Simulation summary

With ωB97M-V/C-PCM//B3LYP-D4, we obtain for the cleavage of the Ge–H bond in the germanium cluster model Ge(GeH₃)(OH)₂–H by HF in aqueous solution (associative attack at 1 molar etchant, with 3 more water molecules included explicitly) (remark: this method missed its lab check) a Gibbs energy of the reactant complex relative to the separated reactants (25 °C) of 21.9 kJ/mol, a Gibbs energy of the intermediate relative to the separated reactants (adduct, 25 °C) of 60.7 kJ/mol, a Gibbs energy of the second transition state relative to the separated reactants (Ge-H breaks and H transfer, 25 °C) of 113.7 kJ/mol and a Gibbs energy of the product complex relative to the separated reactants (25 °C) of -19.9 kJ/mol.
Calculations on the aqueous cleavage of the Si-O bond of Si(OH)3-OH by NH2OH (by its O) (associative attack at 1 molar etchant, with 3 more water molecules included explicitly) with r2SCAN-D4/SMD//B3LYP-D4 (remark: this method missed its lab check) yield a Gibbs energy of the reactant complex relative to the separated reactants (25 °C) of 9.8 kJ/mol, a Gibbs energy of the first transition state relative to the separated reactants (Si-O forms, 25 °C) of 44.9 kJ/mol, a Gibbs energy of the first intermediate relative to the separated reactants (adduct, 25 °C) of 33.2 kJ/mol, a Gibbs energy of the second transition state relative to the separated reactants (H transfer, 25 °C) of 62.6 kJ/mol, a Gibbs energy of the second intermediate relative to the separated reactants (adduct, 25 °C) of 63.6 kJ/mol and a Gibbs energy of the product complex relative to the separated reactants (25 °C) of 20.4 kJ/mol.
Calculations on the aqueous cleavage of the Si-Si bond of SiH(OH)-SiH2 in the ring SiH(OH)(SiH2)3 (a cluster model of amorphous silicon) by HF2⁻ (3 further explicit waters, etchant at 1 mol/L, associative path) with ωB97M-V/C-PCM//B3LYP-D4 (remark: this method missed its lab check) yield a Gibbs energy of the reactant complex relative to the separated reactants (25 °C) of 22.5 kJ/mol, a Gibbs energy of the first transition state relative to the separated reactants (Si-F forms, 25 °C) of 46.6 kJ/mol, a Gibbs energy of the first intermediate relative to the separated reactants (adduct, 25 °C) of 23.6 kJ/mol, a Gibbs energy of the second transition state relative to the separated reactants (Si-Si breaks, 25 °C) of 24.7 kJ/mol, a Gibbs energy of the second intermediate relative to the separated reactants (with the bond broken and a new group on the center, 25 °C) of -7.6 kJ/mol and a Gibbs energy of the third transition state relative to the separated reactants (2 H transfers, 25 °C) of 4.3 kJ/mol.
Calculations on B–O bond cleavage in the borosilicate glass cluster model [B(OH)₃-OSiH₃]⁻ by OH⁻ in aqueous solution (explicit solvation by 3 extra waters, 1 molar etchant, dissociative channel) with PBE0-D3(BJ)/SMD//B3LYP-D4 (remark: this method missed its lab check; continuum solvation is poor at so high a charge) yield a Gibbs energy of the reactant complex relative to the separated reactants (25 °C) of 33.9 kJ/mol, a Gibbs energy of the first transition state relative to the separated reactants (B-O breaks, 25 °C) of 55.7 kJ/mol, a Gibbs energy of the intermediate relative to the separated reactants (with the bond broken and nothing in its place, 25 °C) of 18.8 kJ/mol, a Gibbs energy of the second transition state relative to the separated reactants (B-O forms, 25 °C) of 54.5 kJ/mol and a Gibbs energy of the product complex relative to the separated reactants (25 °C) of 6.6 kJ/mol.
Calculations on the reaction Si(OH)₃-OAl(OH)₂(H₂O) + H2O (aqueous Si–O cleavage, Al silicate cluster model) (in neat water with 3 additional explicit waters, associative route) with r2SCAN-D4/SMD//B3LYP-D4 (remark: this method missed its lab check; includes the metal's uptake of water; the metal may hold too few waters; forms with a further bridge, which can be much lower, were left out) yield a Gibbs energy of the reactant complex relative to the separated reactants (25 °C) of -28.8 kJ/mol, a Gibbs energy of the first transition state relative to the separated reactants (Si-O forms and H transfer, 25 °C) of 45.0 kJ/mol, a Gibbs energy of the first intermediate relative to the separated reactants (adduct, 25 °C) of 42.9 kJ/mol, a Gibbs energy of the second transition state relative to the separated reactants (2 H transfers, 25 °C) of 48.1 kJ/mol, a Gibbs energy of the second intermediate relative to the separated reactants (adduct, 25 °C) of 35.0 kJ/mol and a Gibbs energy of the third transition state relative to the separated reactants (Si-O breaks, 25 °C) of 38.8 kJ/mol.
Calculations on the aqueous cleavage of the Si-N bond of Si(NH2)3-NHSiF3 (a cluster model of silicon nitride) by water (3 further explicit waters, in pure water, associative path) with PBE0-D3(BJ)/SMD//B3LYP-D4 (remark: this method missed its lab check) yield a Gibbs energy of the reactant complex relative to the separated reactants (25 °C) of 7.7 kJ/mol, a Gibbs energy of the first transition state relative to the separated reactants (Si-O forms, 25 °C) of 78.1 kJ/mol, a Gibbs energy of the first intermediate relative to the separated reactants (adduct, 25 °C) of 71.7 kJ/mol, a Gibbs energy of the second intermediate relative to the separated reactants (adduct, 25 °C) of 6.4 kJ/mol, a Gibbs energy of the third transition state relative to the separated reactants (Si-N breaks, 25 °C) of 70.0 kJ/mol and a Gibbs energy of the product complex relative to the separated reactants (25 °C) of -43.6 kJ/mol.
With r2SCAN-D4/SMD//B3LYP-D4, we obtain for the aqueous cleavage of the Ge-Si bond of GeF3-SiH3 (a cluster model of SiGe) by F⁻ (3 further explicit waters, etchant at 1 mol/L, associative path) (remark: this method missed its lab check) a Gibbs energy of the reactant complex relative to the separated reactants (25 °C) of 37.5 kJ/mol, a Gibbs energy of the first intermediate relative to the separated reactants (adduct, 25 °C) of -21.6 kJ/mol, a Gibbs energy of the second transition state relative to the separated reactants (Ge-O forms, 25 °C) of -10.7 kJ/mol, a Gibbs energy of the second intermediate relative to the separated reactants (adduct, 25 °C) of -14.1 kJ/mol, a Gibbs energy of the third transition state relative to the separated reactants (Ge-Si breaks and 2 H transfers, 25 °C) of 113.4 kJ/mol and a Gibbs energy of the product complex relative to the separated reactants (25 °C) of -43.8 kJ/mol.
With PBE0-D3(BJ)/SMD//B3LYP-D4, we obtain for the aqueous-phase H₃O⁺-promoted hydrolysis of the Si–O linkage in Si(OH)F₂-OH (associative attack at 1 molar etchant, with 3 more water molecules included explicitly) (remark: this method missed its lab check; probably too high, as the hydronium must stay beside the bond) a Gibbs energy of the reactant complex relative to the separated reactants (25 °C) of 22.6 kJ/mol, a Gibbs energy of the first transition state relative to the separated reactants (Si-O forms, 25 °C) of 60.1 kJ/mol, a Gibbs energy of the first intermediate relative to the separated reactants (adduct, 25 °C) of 50.0 kJ/mol, a Gibbs energy of the second intermediate relative to the separated reactants (adduct, 25 °C) of 54.6 kJ/mol, a Gibbs energy of the third intermediate relative to the separated reactants (adduct, 25 °C) of 51.0 kJ/mol and a Gibbs energy of the fourth transition state relative to the separated reactants (Si-O breaks, 25 °C) of 61.5 kJ/mol.
With r2SCAN-D4/SMD//B3LYP-D4, we obtain for the rupture of the Si–N linkage of Si(NHSiH₃)₂F–NHSiH₃ (a molecular model of silicon nitride) by H₃PO₄ and H₃O⁺ acting together in water (3 extra explicit H2O, [preassociated etchant] = 1 M, associative mechanism) (remark: this method missed its lab check) a Gibbs energy of the reactant complex relative to the separated reactants (25 °C) of 12.8 kJ/mol, a Gibbs energy of the first transition state relative to the separated reactants (Si-O forms, 25 °C) of 22.5 kJ/mol, a Gibbs energy of the intermediate relative to the separated reactants (adduct, 25 °C) of -10.6 kJ/mol, a Gibbs energy of the second transition state relative to the separated reactants (Si-N breaks, 25 °C) of -1.7 kJ/mol and a Gibbs energy of the product complex relative to the separated reactants (25 °C) of -47.0 kJ/mol.
Calculations on the aqueous cleavage of the Si-O bond of Si(NHSiH3)2(OH)-OSiH3 (a cluster model of silicon oxynitride) by water (helped by H3PO4) (3 further explicit waters, etchant at 1 mol/L, associative path) with r2SCAN-D4/SMD//B3LYP-D4 (remark: this method missed its lab check) yield a Gibbs energy of the reactant complex relative to the separated reactants (25 °C) of 34.3 kJ/mol, a Gibbs energy of the first transition state relative to the separated reactants (Si-O forms, 25 °C) of 62.9 kJ/mol, a Gibbs energy of the first intermediate relative to the separated reactants (adduct, 25 °C) of 28.2 kJ/mol, a Gibbs energy of the second intermediate relative to the separated reactants (adduct, 25 °C) of 25.7 kJ/mol, a Gibbs energy of the third intermediate relative to the separated reactants (adduct, 25 °C) of 47.5 kJ/mol and a Gibbs energy of the fourth transition state relative to the separated reactants (Si-O breaks, 25 °C) of 60.7 kJ/mol.
With PBE0-D3(BJ)/SMD//B3LYP-D4, we obtain for the aqueous oxidation of the Ge-Ge bond of Ge(GeH3)(OH)2-GeH3 (a cluster model of germanium) by ClO⁻ (3 further explicit waters, etchant at 1 mol/L, multistep oxidation) (remark: this method missed its lab check) a Gibbs energy of the reactant complex relative to the separated reactants (25 °C) of 18.6 kJ/mol, a Gibbs energy of the first transition state relative to the separated reactants (Ge-O forms, 25 °C) of 43.4 kJ/mol, a Gibbs energy of the intermediate relative to the separated reactants (adduct, 25 °C) of 41.5 kJ/mol, a Gibbs energy of the second transition state relative to the separated reactants (Ge-O forms, Ge-Ge breaks and O-Cl breaks, 25 °C) of 71.4 kJ/mol and a Gibbs energy of the product complex relative to the separated reactants (25 °C) of -331.9 kJ/mol.
Calculations on Si-Si bond scission by HF(aq) in Si(SiH₃)(SnH₃)(OH)-SiH₃ (a molecular model of SiGeSn) (associative attack at 1 molar etchant, with 3 more water molecules included explicitly) with ωB97M-V/C-PCM//B3LYP-D4 (remark: this method missed its lab check) yield a Gibbs energy of the reactant complex relative to the separated reactants (25 °C) of 27.4 kJ/mol, a Gibbs energy of the first transition state relative to the separated reactants (Si-F forms and 2 H transfers, 25 °C) of 65.0 kJ/mol, a Gibbs energy of the intermediate relative to the separated reactants (adduct, 25 °C) of 52.3 kJ/mol and a Gibbs energy of the product complex relative to the separated reactants (25 °C) of -78.8 kJ/mol.
With r2SCAN-D4/SMD//B3LYP-D4, we obtain for the aqueous cleavage of the Si-B bond of Si(OH)3-BH3⁻ (a cluster model of boron-doped silicon) by OH⁻ (3 further explicit waters, etchant at 1 mol/L, dissociative path) (remark: this method missed its lab check; continuum solvation is poor at so high a charge) a Gibbs energy of the reactant complex relative to the separated reactants (25 °C) of 7.1 kJ/mol, a Gibbs energy of the first transition state relative to the separated reactants (Si-B breaks and 2 H transfers, 25 °C) of 106.6 kJ/mol, a Gibbs energy of the intermediate relative to the separated reactants (with the bond broken and nothing in its place, 25 °C) of 15.0 kJ/mol, a Gibbs energy of the second transition state relative to the separated reactants (Si-O forms, 25 °C) of 47.1 kJ/mol and a Gibbs energy of the product complex relative to the separated reactants (25 °C) of -111.2 kJ/mol.
With ωB97M-V/C-PCM//B3LYP-D4, we obtain for water-induced Ga–As bond scission in aqueous Ga(OH)₂(H₂O)-AsH₂ (a molecular model of GaAs) (4 extra explicit H2O, pure water, hydrolysis reaction) (remark: this method missed its lab check; includes the metal's uptake of water; the metal may hold too few waters) a Gibbs energy of the reactant complex relative to the separated reactants (25 °C) of -15.1 kJ/mol, a Gibbs energy of the first transition state relative to the separated reactants (H transfer, 25 °C) of 80.6 kJ/mol, a Gibbs energy of the intermediate relative to the separated reactants (with the bond whole and no new group other than water on the metal, 25 °C) of 56.8 kJ/mol and a Gibbs energy of the product complex relative to the separated reactants (25 °C) of 8.3 kJ/mol.
Calculations on HF₂⁻-mediated Si–O bond scission in the SiO₂ model cluster Si(OH)₂F-OSi(OH)₃ in water (associative attack at 1 molar etchant, with 3 more water molecules included explicitly) with ωB97M-V/SMD//B3LYP-D4 (remark: this method missed its lab check) yield a Gibbs energy of the reactant complex relative to the separated reactants (25 °C) of -3.0 kJ/mol, a Gibbs energy of the first transition state relative to the separated reactants (Si-F forms and H transfer, 25 °C) of 18.1 kJ/mol, a Gibbs energy of the first intermediate relative to the separated reactants (adduct, 25 °C) of -4.1 kJ/mol, a Gibbs energy of the second intermediate relative to the separated reactants (adduct, 25 °C) of 20.5 kJ/mol, a Gibbs energy of the third transition state relative to the separated reactants (Si-O breaks, 25 °C) of 31.7 kJ/mol and a Gibbs energy of the product complex relative to the separated reactants (25 °C) of -17.0 kJ/mol.
With r2SCAN-D4/SMD//B3LYP-D4, we obtain for the aqueous cleavage of the Si-O bond of Si(OH)2(O⁻)-OSiH3 (a cluster model of SiO2 in an alkali) by H3PO4 (associative attack at 1 molar etchant, with 3 more water molecules included explicitly) (remark: this method missed its lab check) a Gibbs energy of the reactant complex relative to the separated reactants (25 °C) of -70.3 kJ/mol, a Gibbs energy of the first transition state relative to the separated reactants (Si-O forms, 25 °C) of -31.4 kJ/mol, a Gibbs energy of the intermediate relative to the separated reactants (adduct, 25 °C) of -30.7 kJ/mol, a Gibbs energy of the second transition state relative to the separated reactants (Si-O breaks and H transfer, 25 °C) of -6.7 kJ/mol and a Gibbs energy of the product complex relative to the separated reactants (25 °C) of -55.6 kJ/mol.
Calculations on acid hydrolysis of the Si–C bond in the low-k organosilicate cluster model Si(CH₃)₃-CH₃ by aqueous H₃O⁺ (explicit solvation by 3 extra waters, 1 molar etchant, dissociative channel) with LC-ωPBE-D3(BJ)/SMD//B3LYP-D4 (remark: this method missed its lab check; probably too high, as the hydronium must stay beside the bond) yield a Gibbs energy of the reactant complex relative to the separated reactants (25 °C) of 31.2 kJ/mol, a Gibbs energy of the first transition state relative to the separated reactants (Si-C breaks and H transfer, 25 °C) of 156.3 kJ/mol, a Gibbs energy of the intermediate relative to the separated reactants (with the bond broken and nothing in its place, 25 °C) of 137.9 kJ/mol, a Gibbs energy of the second transition state relative to the separated reactants (Si-O forms and H transfer, 25 °C) of 146.5 kJ/mol and a Gibbs energy of the product complex relative to the separated reactants (25 °C) of -51.6 kJ/mol.
With LC-ωPBE-D3(BJ)/SMD//B3LYP-D4, we obtain for the SiON wet-etch step in which F⁻ cleaves the Si-O bond of the model cluster Si(NH₂)₂(OH)-OSiH₃ in water (associative attack at 1 molar etchant, with 3 more water molecules included explicitly) (remark: this method missed its lab check) a Gibbs energy of the reactant complex relative to the separated reactants (25 °C) of 29.7 kJ/mol, a Gibbs energy of the first transition state relative to the separated reactants (Si-F forms, 25 °C) of 62.9 kJ/mol, a Gibbs energy of the intermediate relative to the separated reactants (adduct, 25 °C) of 36.6 kJ/mol, a Gibbs energy of the second transition state relative to the separated reactants (Si-O breaks, 25 °C) of 76.9 kJ/mol and a Gibbs energy of the product complex relative to the separated reactants (25 °C) of 21.4 kJ/mol.
With PBE0-D3(BJ)/SMD//B3LYP-D4, we obtain for the aqueous cleavage of the Ge-H bond of GeH(SiH3)F-H (a cluster model of SiGe) by HF (3 further explicit waters, etchant at 1 mol/L, associative path) (remark: this method missed its lab check) a Gibbs energy of the reactant complex relative to the separated reactants (25 °C) of 26.5 kJ/mol, a Gibbs energy of the intermediate relative to the separated reactants (adduct, 25 °C) of 41.7 kJ/mol, a Gibbs energy of the second transition state relative to the separated reactants (Ge-H breaks and 2 H transfers, 25 °C) of 117.1 kJ/mol and a Gibbs energy of the product complex relative to the separated reactants (25 °C) of 9.9 kJ/mol.
Calculations on the aqueous cleavage of the Si-O bond of Si-OH at a corner of the cage Si4O6, whose other corners bear H (a cluster model of SiO2) by F⁻ (3 further explicit waters, etchant at 1 mol/L, associative path) with LC-ωPBE-D3(BJ)/SMD//B3LYP-D4 (remark: this method missed its lab check) yield a Gibbs energy of the reactant complex relative to the separated reactants (25 °C) of 16.5 kJ/mol, a Gibbs energy of the first transition state relative to the separated reactants (Si-F forms, 25 °C) of 40.9 kJ/mol, a Gibbs energy of the first intermediate relative to the separated reactants (adduct, 25 °C) of 5.8 kJ/mol, a Gibbs energy of the second transition state relative to the separated reactants (Si-O forms, 25 °C) of 28.3 kJ/mol, a Gibbs energy of the second intermediate relative to the separated reactants (adduct, 25 °C) of 20.0 kJ/mol and a Gibbs energy of the third transition state relative to the separated reactants (3 H transfers, 25 °C) of 49.4 kJ/mol.
Calculations on the aqueous cleavage of the Si-O bond of Si(OH)3-OAs(OH)2 (a cluster model of arsenic-doped oxide) by water (helped by H3PO4) (associative attack at 1 molar etchant, with 3 more water molecules included explicitly) with r2SCAN-D4/SMD//B3LYP-D4 (remark: this method missed its lab check) yield a Gibbs energy of the reactant complex relative to the separated reactants (25 °C) of 14.0 kJ/mol, a Gibbs energy of the first intermediate relative to the separated reactants (adduct, 25 °C) of 47.9 kJ/mol, a Gibbs energy of the second transition state relative to the separated reactants (H transfer, 25 °C) of 58.3 kJ/mol, a Gibbs energy of the second intermediate relative to the separated reactants (adduct, 25 °C) of 62.0 kJ/mol, a Gibbs energy of the third transition state relative to the separated reactants (Si-O breaks and 2 H transfers, 25 °C) of 62.3 kJ/mol and a Gibbs energy of the product complex relative to the separated reactants (25 °C) of 11.2 kJ/mol.
With ωB97M-V/C-PCM//B3LYP-D4, we obtain for the aqueous cleavage of the Si-Si bond of Si(SiH3)F2-SiH3 (a cluster model of silicon) by HF2⁻ with NH4⁺ (3 further explicit waters, etchant at 1 mol/L, its parts already together, associative path) (remark: this method missed its lab check) a Gibbs energy of the reactant complex relative to the separated reactants (25 °C) of 23.2 kJ/mol, a Gibbs energy of the first transition state relative to the separated reactants (Si-F forms, 25 °C) of 22.6 kJ/mol, a Gibbs energy of the first intermediate relative to the separated reactants (adduct, 25 °C) of 6.0 kJ/mol, a Gibbs energy of the second intermediate relative to the separated reactants (with the bond broken and a new group on the center, 25 °C) of 57.5 kJ/mol, a Gibbs energy of the third intermediate relative to the separated reactants (with the bond broken and a new group on the center, 25 °C) of 51.8 kJ/mol and a Gibbs energy of the product complex relative to the separated reactants (25 °C) of -129.1 kJ/mol.
With ωB97M-V/C-PCM//B3LYP-D4, we obtain for Ti–N bond cleavage in Ti(OH)₃-NHTi(OH)₃ (a cluster model of an oxidized titanium nitride surface) by H₃PO₄ in aqueous solution (3 extra explicit H2O, [etchant] = 1 M, incoming ligand coordinates to the metal first) (remark: this method missed its lab check; includes the metal's uptake of water; the metal may hold too few waters; forms with a further bridge, which can be much lower, were left out) a Gibbs energy of the reactant complex relative to the separated reactants (25 °C) of -22.1 kJ/mol, a Gibbs energy of the first transition state relative to the separated reactants (Ti-O forms, 25 °C) of -15.9 kJ/mol, a Gibbs energy of the intermediate relative to the separated reactants (with the bond whole and a new group other than water on the metal, 25 °C) of -80.7 kJ/mol, a Gibbs energy of the second transition state relative to the separated reactants (Ti-N breaks, 25 °C) of -36.5 kJ/mol and a Gibbs energy of the product complex relative to the separated reactants (25 °C) of -78.3 kJ/mol.
Calculations on the aqueous cleavage of the Si-C bond of SiF-CH2 at a corner of the cage Si4(CH2)6, whose other corners bear H (a cluster model of SiC) by water (in neat water with 3 additional explicit waters, associative route) with LC-ωPBE-D3(BJ)/SMD//B3LYP-D4 (remark: this method missed its lab check) yield a Gibbs energy of the reactant complex relative to the separated reactants (25 °C) of 21.6 kJ/mol, a Gibbs energy of the first transition state relative to the separated reactants (Si-O forms, 25 °C) of 129.2 kJ/mol, a Gibbs energy of the first intermediate relative to the separated reactants (adduct, 25 °C) of 119.4 kJ/mol, a Gibbs energy of the second intermediate relative to the separated reactants (adduct, 25 °C) of 154.0 kJ/mol, a Gibbs energy of the third transition state relative to the separated reactants (Si-C breaks and H transfer, 25 °C) of 197.0 kJ/mol and a Gibbs energy of the product complex relative to the separated reactants (25 °C) of -50.4 kJ/mol.
Calculations on the Si(OH)₂-Si + F⁻ reaction in water (Si–Si cleavage, (100)-like edge of the H-capped Si10 cage) (associative attack at 1 molar etchant, with 3 more water molecules included explicitly) with LC-ωPBE-D3(BJ)/SMD//B3LYP-D4 (remark: this method missed its lab check) yield a Gibbs energy of the reactant complex relative to the separated reactants (25 °C) of 15.2 kJ/mol, a Gibbs energy of the first transition state relative to the separated reactants (Si-F forms, 25 °C) of 45.2 kJ/mol, a Gibbs energy of the first intermediate relative to the separated reactants (adduct, 25 °C) of 38.7 kJ/mol, a Gibbs energy of the second transition state relative to the separated reactants (Si-Si breaks, 25 °C) of 53.5 kJ/mol, a Gibbs energy of the second intermediate relative to the separated reactants (with the bond broken and a new group on the center, 25 °C) of 37.4 kJ/mol and a Gibbs energy of the third transition state relative to the separated reactants (H transfer, 25 °C) of 44.8 kJ/mol.
Calculations on low-k OSG Si-C scission by 2 HF (aqueous, cluster model SiF₃-CH₃) (3 extra explicit H2O, [preassociated etchant] = 1 M, associative mechanism) with DLPNO-CCSD(T)/CBS//B3LYP-D4 plus ωB97M-V/SMD solvation (remark: this method missed its lab check) yield a Gibbs energy of the reactant complex relative to the separated reactants (25 °C) of 31.8 kJ/mol, a Gibbs energy of the first transition state relative to the separated reactants (Si-F forms and H transfer, 25 °C) of 55.0 kJ/mol, a Gibbs energy of the intermediate relative to the separated reactants (adduct, 25 °C) of 44.3 kJ/mol, a Gibbs energy of the second transition state relative to the separated reactants (Si-F forms, Si-C breaks and H transfer, 25 °C) of 151.9 kJ/mol and a Gibbs energy of the product complex relative to the separated reactants (25 °C) of -88.8 kJ/mol.
Calculations on the aqueous reaction of water with Si(OH)₃-N(SiH₃)₂ (a model cluster for silicon nitride) that breaks the Si–N bond with the help of H₂PO₄⁻ (associative attack at 1 molar etchant, with 3 more water molecules included explicitly) with LC-ωPBE-D3(BJ)/SMD//B3LYP-D4 (remark: this method missed its lab check) yield a Gibbs energy of the reactant complex relative to the separated reactants (25 °C) of 7.5 kJ/mol, a Gibbs energy of the first transition state relative to the separated reactants (Si-O forms, 25 °C) of 81.2 kJ/mol, a Gibbs energy of the intermediate relative to the separated reactants (adduct, 25 °C) of 66.7 kJ/mol and a Gibbs energy of the product complex relative to the separated reactants (25 °C) of -21.5 kJ/mol.
Calculations on the aqueous Si(OH)₃-CH₂SiH₃ + OH⁻ reaction (Si-C bond broken, SiC or SiCO cluster model) (associative attack at 1 molar etchant, with 4 more water molecules included explicitly) with ωB97M-V/SMD//B3LYP-D4 (remark: this method missed its lab check) yield a Gibbs energy of the reactant complex relative to the separated reactants (25 °C) of -14.1 kJ/mol, a Gibbs energy of the first transition state relative to the separated reactants (Si-O forms and H transfer, 25 °C) of 48.8 kJ/mol, a Gibbs energy of the intermediate relative to the separated reactants (adduct, 25 °C) of 26.7 kJ/mol, a Gibbs energy of the second transition state relative to the separated reactants (Si-C breaks and H transfer, 25 °C) of 90.4 kJ/mol and a Gibbs energy of the product complex relative to the separated reactants (25 °C) of -87.5 kJ/mol.
Calculations on Si-H bond oxidation by aqueous peracetic acid (Si cluster model Si(SiH₃)₃-H) (single-step oxidation in 1 M etchant, 3 extra water molecules treated explicitly) with DLPNO-CCSD(T)/CBS//B3LYP-D4 plus ωB97M-V/SMD solvation (remark: this method missed its lab check) yield a Gibbs energy of the reactant complex relative to the separated reactants (25 °C) of 26.2 kJ/mol, a Gibbs energy of the transition state relative to the separated reactants (Si-O forms, H-O forms, Si-H breaks, O-O breaks and 2 H transfers, 25 °C) of 123.4 kJ/mol and a Gibbs energy of the product complex relative to the separated reactants (25 °C) of -386.1 kJ/mol.
Calculations on In-O cleavage by aqueous HO₂⁻ (O-O bond preserved) in an In(OH)₂(H₂O)-OIn(OH)₂(H₂O) cluster representing In₂O₃ (3 extra explicit H2O, [etchant] = 1 M, incoming ligand coordinates to the metal first) with r2SCAN-D4/SMD//B3LYP-D4 (remark: this method missed its lab check; includes the metal's uptake of water; the metal may hold too few waters; forms with a further bridge, which can be much lower, were left out) yield a Gibbs energy of the reactant complex relative to the separated reactants (25 °C) of -71.2 kJ/mol, a Gibbs energy of the first intermediate relative to the separated reactants (with the bond whole and a new group other than water on the metal, 25 °C) of -72.6 kJ/mol, a Gibbs energy of the second transition state relative to the separated reactants (2 H transfers, 25 °C) of -77.7 kJ/mol, a Gibbs energy of the second intermediate relative to the separated reactants (with the bond whole and a new group other than water on the metal, 25 °C) of -82.8 kJ/mol, a Gibbs energy of the third transition state relative to the separated reactants (In-O breaks, 25 °C) of -41.8 kJ/mol and a Gibbs energy of the product complex relative to the separated reactants (25 °C) of -49.2 kJ/mol.
With ωB97M-V/C-PCM//B3LYP-D4, we obtain for the aqueous oxidation of the Si-B bond of SiH2(OH)-BH3⁻ (a cluster model of boron-doped silicon) by HO2⁻ (single-step oxidation in 1 M etchant, 3 extra water molecules treated explicitly) (remark: this method missed its lab check; continuum solvation is poor at so high a charge) a Gibbs energy of the reactant complex relative to the separated reactants (25 °C) of 16.8 kJ/mol, a Gibbs energy of the transition state relative to the separated reactants (Si-O forms, B-O forms, Si-B breaks, O-O breaks and H transfer, 25 °C) of 87.2 kJ/mol and a Gibbs energy of the product complex relative to the separated reactants (25 °C) of -473.9 kJ/mol.
Calculations on Si(OH)₃-OSi(OH)₃ + NH₄⁺/F⁻ (aqueous Si–O cleavage, SiO₂ cluster model) (3 extra explicit H2O, [preassociated etchant] = 1 M, associative mechanism) with r2SCAN-D4/SMD//B3LYP-D4 (remark: this method missed its lab check) yield a Gibbs energy of the reactant complex relative to the separated reactants (25 °C) of -10.9 kJ/mol, a Gibbs energy of the first transition state relative to the separated reactants (Si-F forms, 25 °C) of 22.6 kJ/mol, a Gibbs energy of the intermediate relative to the separated reactants (adduct, 25 °C) of 6.4 kJ/mol, a Gibbs energy of the second transition state relative to the separated reactants (Si-O breaks, 25 °C) of 42.1 kJ/mol and a Gibbs energy of the product complex relative to the separated reactants (25 °C) of 7.6 kJ/mol.